compound & system & functional & remark & overall reaction energy per atom removed [eV] \\
\hline
α-AlF3(01-12) at its fivefold site & reaction Al* + 3 F* + HCOOH(g) → Al vacancy + AlF2(HCOO)(g) + HF(g) at a top Al atom (originally bonded to 5 F), 1.92 nm² cell & rev-vdW-DF2//r2SCAN+rVV10 & r2SCAN+rVV10 missed its lab check on which materials etch & 4.50 \\
adsorbate-free α-Al$_{2}$O$_{3}$(0001) & reaction Al* + 3 H(Me2amd)(g) → Al vacancy holding 3 H + Al(Me2amd)3(g) (Me2amd = N,N'-dimethylacetamidinate) at a top Al atom (originally bonded to 3 O), surface area of 1.37 nm² per cell & RPBE//r2SCAN+rVV10 & r2SCAN+rVV10 missed its lab check on which materials etch & -0.30 \\